First-principles data

* Fe2Pt3 intermetallic in Fdd2, no. 43, (100) slab, 9.2 Å film: r²SCAN density of states within about 0.2 eV of the Fermi energy 0.636 states/eV per atom, spin polarisation near the Fermi level -48.88 %, largest atomic spin magnetic moment 3.445 μ_B
* Pb3Sn2S3Se2 in I4mm, (110) surface, 11.8 Å film: DFT-LDA E_vac − E_CBM 3.6 eV